With r2SCAN, we obtain for monoclinic Ta2Y5LaO14 (C2/m, monoclinic) (remark: doubtful: the cell and its end members may not have kept one structure) a La3TaO7–Y3TaO7 mixing energy (Cmcm endmembers as reference) of -18.48 meV/atom.